adsorbate-free β-Si<sub>3</sub>N<sub>4</sub>(0001), surface N atom (bonded to 2 Si, and to In of the adsorbate; 0.3 Å below the adsorbate-free surface's top heavy atom; one of 3 alike) beside reacted InMe3 (split into In (on N) and 3 × CH3 (on Si)), coverage 0.67 per nm² | HSE06 ΔSCF on r2SCAN+rVV10 geometries (remark: its lab check passed, but had no case like this; the surface is metastable, as it has a lower form; other products may be lower) | BE(N 1s) relative to E<sub>vac</sub> of the surface prior to adsorption (single-line experimental calibration) 402.25 eV | N 1s binding energy shift relative to the substrate peak -0.41 eV
amorphous SiO2 with 4.1 OH per nm², N atom (in C8H18N2W; bonded to C and W; one of 2 alike) of the adsorbed product of the step O-H* + O-W(NtBu)2(NMe2)* → (O)2W(NtBu)2* + HNMe2 (earlier: W(NtBu)2(NMe2)2 binds at O-H and loses NMe2 as HNMe2), coverage 0.69 per nm² | PBEsol ΔSCF on r2SCAN+rVV10 geometries (remark: its lab check passed, but had no case like this; one small patch, and a learned potential made the glass; the surface is metastable, as it has a lower form; the product may have lower forms) | BE(N 1s) relative to E<sub>vac</sub> of the surface prior to adsorption (single-line experimental calibration) 403.05 eV